Computed values

SiC (P63mc, no. 186), primary C recoil, 4H structure, one of the nonequivalent lattice sites, 4-fold coordinated by Si, 192-atom simulation cell, T = 0 K, initial velocity along [0.01 0.04 -0.05 1] at 69° to a nearest-neighbor direction, aimed 0.1 Å wide of the Si atom 3.1 Å ahead; r²SCAN molecular dynamics; maximum PKA displacement at a recoil energy of 35.7 eV: 2.08 Å; maximum PKA displacement at a recoil energy of 42.8 eV: 2.15 Å; maximum PKA displacement at a recoil energy of 51.4 eV: 2.20 Å; maximum PKA displacement at a recoil energy of 61.6 eV: 2.26 Å; maximum PKA displacement at a recoil energy of 67.5 eV: 2.29 Å; maximum PKA displacement at a recoil energy of 74 eV: 2.32 Å